Calculated properties

At the Boltzmann equation in r2SCAN+U, with V's mass set to 24.3 level, magnesium vanadium oxide (Mg$_4$VO$_5$) (space group C2/m) (temperature: 300, mass of: V, mass: 24.3) shows a mean relative phonon linewidth at 300 K (BTE, r2SCAN+U, one element's mass changed) of 0.61 %, an interband tunnelling share of the lattice thermal conductivity at 300 K (Boltzmann equation, r²SCAN+U, modified mass for one element) of 2.16 %, a ratio of four-phonon to total scattering for heat-transporting modes at T = 300 K in an r2SCAN+U BTE calculation with the mass of one atomic species altered of 8.5 % and a κ-weighted median phonon MFP at 300 K with mass substitution on one element (Boltzmann transport, r2SCAN with Hubbard U) of 39.7 nm. According to Boltzmann equation in r2SCAN+U, with Bi's mass set to 70, bismuth iron gallium oxide (Bi$_2$FeGaO$_6$) (space group P1) (temperature: 300, mass of: Bi, mass: 70.0) has a mean relative phonon linewidth at 300 K (BTE, r2SCAN+U, one element's mass changed) of 7.55 %, an interband tunnelling share of the lattice thermal conductivity at 300 K (Boltzmann equation, r²SCAN+U, modified mass for one element) of 28.28 %, a ratio of four-phonon to total scattering for heat-transporting modes at T = 300 K in an r2SCAN+U BTE calculation with the mass of one atomic species altered of 22.3 % and a κ-weighted median phonon MFP at 300 K with mass substitution on one element (Boltzmann transport, r2SCAN with Hubbard U) of 15.9 nm. According to Boltzmann equation in r2SCAN+U, with Mn's mass set to 300, cobalt manganese oxide (CoMn$_2$O$_4$) (space group I4$_1$/amd) (temperature: 300, mass of: Mn, mass: 300.0) has a mean relative phonon linewidth at 300 K (BTE, r2SCAN+U, one element's mass changed) of 1.04 %, an interband tunnelling share of the lattice thermal conductivity at 300 K (Boltzmann equation, r²SCAN+U, modified mass for one element) of 1.67 %, a ratio of four-phonon to total scattering for heat-transporting modes at T = 300 K in an r2SCAN+U BTE calculation with the mass of one atomic species altered of 7.8 % and a κ-weighted median phonon MFP at 300 K with mass substitution on one element (Boltzmann transport, r2SCAN with Hubbard U) of 172.4 nm. At the Boltzmann equation in r2SCAN+U, with Ag's mass set to 27 level, silver chromium oxide (Ag$_2$CrO$_2$) (space group P$\bar{3}$m1) (temperature: 300, mass of: Ag, mass: 27.0) shows a mean relative phonon linewidth at 300 K (BTE, r2SCAN+U, one element's mass changed) of 2.27 %, an interband tunnelling share of the lattice thermal conductivity at 300 K (Boltzmann equation, r²SCAN+U, modified mass for one element) of 1.52 %, a ratio of four-phonon to total scattering for heat-transporting modes at T = 300 K in an r2SCAN+U BTE calculation with the mass of one atomic species altered of 17.9 % and a κ-weighted median phonon MFP at 300 K with mass substitution on one element (Boltzmann transport, r2SCAN with Hubbard U) of 29.9 nm.